Computed values

Compound  Case  Theory  Remark  X-ray absorption cross section at the single peak of the oxygen K edge [Mb]
InGaZnO4 (amorphous)  O atom (of a hydroxyl; neighbours Ga at 1.87 Å (which has 5 O), In at 2.10 Å (6 O); H at 0.995 Å; 1.0 Å from the defect) at interstitial H (charge +1; as a hydroxyl; nearest metals Ga at 2.3 Å, In at 2.6 Å, Ga at 2.6 Å, Zn at 2.7 Å and Ga at 2.9 Å), 1 eV smearing, energy calibration from the experimental ZnO peak position  r2SCAN with half a core hole  not checked against measurements; a learned potential made the glass  1.41